monoclinic HfO2 in P21/c, Ta on Hf's site, charge +1 by r2SCAN (remark: such values missed their lab check, which had only other elements; the frozen core may make Hf's shifts 10 to 20% too large) → initial-state ΔBE(Hf 4f) vs. defect-free crystal (single atom at r = 3.3 Å from defect center) 0.27 eV, hafnium 4f initial-state core-level shift (CLS) in binding energy with respect to the pristine crystal, for the one atom with the lower value among 2 inequivalent types 3.4 Å from the center of the defect 0.18 eV, Hf 4f BE(defective) − BE(pristine), initial state only, 2-atom mean for the higher-valued of 2 kinds of site at 3.4 Å from the defect centre 0.25 eV, Hf 4f binding-energy shift from the defect-free crystal in the initial-state approximation (average of 2 atoms 3.5 Å from the defect center) 0.18 eV, initial-state ΔBE(Hf 4f) vs. defect-free crystal (single atom at r = 3.6 Å from defect center) 0.20 eV, initial-state ΔBE(Hf 4f) vs. defect-free crystal (single atom at r = 3.9 Å from defect center) 0.29 eV